When an interstitial hydrogen atom paired with a substitutional sulfur atom on the molybdenum site in Mo (Im-3m) (108-site supercell) is calculated with PBEsol on rescaled r2SCAN geometries (remark: not checked against measurements), the maximum binding energy among the configurations examined (attraction positive) is 0.394 eV.